Computed values

compound	case	functional	remark	result
amorphous HfO₂ with 6.7 OH groups/nm²	N atom (bonded to 2 C and Hf; accepting an H bond from O) of intact adsorbed HfCp(NMe2)3, at a coverage of 0.84/nm²	r²SCAN+rVV10	one small patch, and a learned potential made the glass; at best metastable, as a reacted form is lower; a bond of the surface opens	nitrogen–carbon bond length 1.46 angstrom; nitrogen–hafnium bond length 2.08 angstrom; H···acceptor distance of the hydrogen bond accepted from O 1.78 angstrom; perpendicular height above the outermost heavy atom of the adsorbate-free substrate 1.1 angstrom
hydroxylated α-cristobalite SiO₂(101) (single silanols, 4.9 OH/nm²)	N atom (in C6H20HfN3O3Zr; bonded to 2 C and Hf; accepting an H bond from O; one of 3 alike) of the adsorbed product of the step Zr-O-H* + Hf(NMe2)4 → Zr-O-Hf(NMe2)3* + HNMe2 (earlier: ZrCl4 binds at O-H and loses Cl as HCl, then H2O replaces the grafted group's Cl with OH, releasing HCl (three times)), at a coverage of 0.61/nm²	r²SCAN+rVV10	the product may have lower forms	nitrogen–carbon bond length 1.46 angstrom; nitrogen–hafnium bond length 2.14 angstrom; H···acceptor distance of the hydrogen bond accepted from O 1.59 angstrom; perpendicular height above the outermost heavy atom of the adsorbate-free substrate 1.8 angstrom
OH- and H-passivated Si(100)-2×1 (one of each per dimer, OH lining one side of the row and H the other)	N atom (in a molecule with no bond to the surface; bonded to 2 C and Si; accepting an H bond from O) of intact adsorbed SiMe3(NMe2), at a coverage of 0.85/nm²	r²SCAN+rVV10	-	nitrogen–carbon bond length 1.46 angstrom; nitrogen–silicon bond length 1.77 angstrom; H···acceptor distance of the hydrogen bond accepted from O 1.60 angstrom; perpendicular height above the outermost heavy atom of the adsorbate-free substrate 2.3 angstrom
bare α-Al₂O₃ (0001) substrate	N atom (in C3H8N; bonded to 2 C, and to Al of the surface) of the adsorbed product of the step Hf(NEtMe)4 → Hf(NEtMe)3* + NEtMe*, at a coverage of 0.73/nm²	r²SCAN+rVV10	the product may have lower forms	nitrogen–carbon bond length 1.44 angstrom; N–Al(surf) bond length 1.82 angstrom; perpendicular height above the outermost heavy atom of the adsorbate-free substrate 2.4 angstrom